Calculated properties

crystal & symmetry & system & functional & remark & μ_Pd in the PAW sphere at defect charge state q = -3 [Bohr magnetons] \\
\hline
WO3 & P21/c & Pd on W's site & r2SCAN meta-GGA & the spin is unsure & 0.62 \\